an O vacancy decorated with NH near the interface of amorphous Al2O3 on amorphous InGaZnO4 (2.0 Å from interface 1 on the amorphous Al2O3 side) was studied in HISS (remark: one site in one model; not checked against measurements), where its NH-radical binding energy (bound if >0), q = +1 before and after binding equals 4.03 eV and its NH-radical binding energy (bound if >0), q = 0 before and after binding equals 5.44 eV.
an O vacancy decorated with NH near the interface of amorphous Al2O3 on amorphous In3GaZn2O8 (0.4 Å from interface 1 on the amorphous In3GaZn2O8 side) was studied in HISS (remark: one site in one model; a lower structure may be missing; includes a wider rearrangement of the stack; not checked against measurements), where its binding energy relative to an isolated NH radical (positive if bound) with the Fermi level at the valence band maximum of amorphous In3GaZn2O8 equals 4.70 eV and its binding energy relative to an isolated NH radical (positive if bound) with the Fermi level at midgap of amorphous In3GaZn2O8 equals 2.43 eV.
Within DFT (r2SCAN), an O vacancy decorated with NH near the interface of amorphous HfO2 on amorphous InGa3Zn2O8 (0.7 Å from interface 1 on the amorphous InGa3Zn2O8 side) (remark: one site in one model; not checked against measurements) is found to have a NH-radical binding energy (bound if >0), q = 0 before and after binding of 4.48 eV.
Within hybrid DFT (HSE06), an O vacancy decorated with NH near the interface of amorphous SiO2 on amorphous InGaZnO4 (1.2 Å from interface 2 on the amorphous InGaZnO4 side) (remark: one site in one model; not checked against measurements) is found to have a NH-radical binding energy (bound if >0), q = +1 before and after binding of 3.15 eV, a NH-radical binding energy (bound if >0), q = 0 before and after binding of 4.62 eV and a binding energy with respect to the gas-phase NH radical (positive when bound) for E_F at the conduction band edge of amorphous InGaZnO4 of 4.62 eV.